Calculated properties

| crystal | space group | case | functional | remark | result | experiment |
|---|---|---|---|---|---|---|
| orthorhombic Bi2GeO5 | Cmc2_1 | - | a calculation of effective masses (r²SCAN on HSE06's structure, without spin-orbit coupling) | - | density-of-states mass of the electrons 1.06 mₑ; density-of-states mass of the holes 2.78 mₑ; mean hole mass 2.33 mₑ; electrons' least distance to the next band, among the states near their edge 1.00 eV; electron mass in the lightest direction 0.42 mₑ; electron mass in the heaviest direction 6.03 mₑ | - |
| YHO | Pnma | - | an optimally tuned hybrid with spin-orbit coupling | - | calculated band gap 5.01 eV | YHO (fcc): optical gap 3.6 eV (film, direct allowed transitions, approximate value) |
| orthorhombic CaNdAlO4 | Cmcm | (010) face | the study of adsorption in HSE06+D4 (starting from r²SCAN's structures) | - | adsorption energy of O by HSE06+D4 2.39 eV; adsorption energy of H2O by HSE06+D4 -1.05 eV; adsorption energy of O less that of H2O by HSE06+D4 3.43 eV | - |
| tetragonal Ca10Sb2Te7 | I-4m2 | - | HSE | - | calculated band gap 1.18 eV | - |
| Co3Ir2Zn2Ga4 | P-3m1 | - | GGA-PBEsol | - | bulk modulus 181 GPa | - |
| orthorhombic PbCu2O3 | Pmmn | - | HSE | - | largest atomic moment 0.69 μB; magnetisation 0.00 T | - |
| cubic ScTaRu2 | Fm-3m | - | r²SCAN | - | calculated band gap 0.00 eV | - |
| orthorhombic BaAg2TiS4 | I222 | (100) face | r²SCAN+rVV10 | - | surface energy 0.43 J/m2 | - |
| monoclinic K2NaBiO4 | P2/c | - | HSE | - | calculated least direct gap 2.77 eV; calculated band gap with spin-orbit coupling 2.75 eV | - |
| clinopyroxene ZnSiO3 | C2/c | neutral O monovacancy (VO) | r²SCAN | - | change of the net moment by a vacancy 0.00 μB | - |
| triclinic AgV2F7 | P-1 | (110) face | r²SCAN | may be polar | surface energy 0.57 J/m2 | - |
| CaBi7V8O32 | P1 | - | r²SCAN | - | volume 13.2 Å³/atom | - |
| tetragonal Ba2AgReO6 | I4/m | - | r²SCAN | - | electron self-trapping energy 0.47 eV; depth of the self-trapped electron's level 1.15 eV | - |
| rhombohedral CsVF6 | R-3 | - | G0W0 with spin-orbit coupling | - | calculated band gap 6.83 eV | - |
| tetragonal Ba2La3ZnS4 | I4/mmm | - | r²SCAN | - | surface energy of the lowest termination of the easiest face 0.31 J/m²; work function of the lowest termination of the easiest face 1.63 eV | - |
| trigonal Na2GeMoO6 | P-31c | - | r²SCAN | - | net magnetic moment 0.00 μB/atom | - |
| monoclinic Pt4AgAu | Cm | - | r²SCAN | - | volume 15.9 Å³/atom | - |
| monoclinic Sr2Si5N8 | Cc | - | r²SCAN+U, at the ground state's structure | - | estimated depth of Ce³⁺'s 5d level below the conduction band 0.96 eV | - |
| tetragonal BeAlCrO4 | P4_122 | - | HSE | - | calculated band gap 5.68 eV | - |
| monoclinic Ca2AuAs | P2_1/m | (011) face | r²SCAN | - | surface energy 0.66 J/m2 | - |
| RbHf4Cl5 | P2/c | - | r²SCAN+rVV10 | - | net magnetic moment 0.00 μB/atom | - |
| monoclinic Ca2VWO6 | P2_1/c | - | r²SCAN+U | - | volume 11.7 Å³/atom | - |
| orthorhombic Ra2PO2N2H | P2_12_12_1 | (001) face | band alignment in G0W0 (on r²SCAN's bands) | - | ionisation energy by G0W0 at the most stable face 3.95 eV; electron affinity by G0W0 -1.22 eV | - |
| tetragonal Na4Rh2As4F | P4/mnc | face: (0 0 1) | r²SCAN+rVV10 | with most of the surface rearranged | mean surface energy of the equilibrium shape 0.79 J/m²; share of the equilibrium shape on its main form of face 34 %; flatness of the equilibrium shape 1.31; elongation of the equilibrium shape 1; sphericity of the equilibrium shape 0.94; formation energy of a 5 nm particle -0.732 eV per atom | - |
| BaSrCdMoO6 | R-3 | - | r²SCAN+rVV10 | - | volume 13.9 Å³/atom | - |
| monoclinic Ti5O9 | Cm | - | r²SCAN | - | formation energy -3.23 eV/atom | Ti5O9 (P-1): formation enthalpy -4319.5 kJ/mol (298 K) |
| monoclinic Y5ThO9 | C2/m | - | r²SCAN | - | density 6.39 g/cm³; energy above competing phases 90 meV/atom; cohesive energy 7.24 eV/atom | - |
| cubic CoBe4Si | F-43m | - | GGA-PBEsol | - | shear modulus 137 GPa; Young's modulus 319 GPa | - |
| orthorhombic Mg3Se2S | Immm | - | the study of doping limits (r²SCAN+rVV10, against HSE06's band edges) | - | p-type doping limit above the valence-band top -0.10 eV; n-type doping limit below the conduction-band bottom -0.16 eV; higher doping limit -0.10 eV | - |
| tetragonal KBa2NiCl3 | P4/mmm | - | r²SCAN+rVV10 | - | volume 33.7 Å³/atom | - |
| tetragonal PbBi2O4 | P-4 | - | optB86b-vdW | - | volume 18.2 Å³/atom | - |
| Mg11As4Se5 | I-4m2 | - | r²SCAN | - | formation energy -1.10 eV/atom | - |